DFT results

When gaseous ClF4 (name: chlorine tetrafluoride) is calculated with ωB97X-D3(BJ), the Hirshfeld charge on Cl is 0.57 e, the q_Hirshfeld per F atom is -0.14 e, the Hirshfeld spin on Cl is 0.34 and the per-atom F Hirshfeld spin population is 0.17.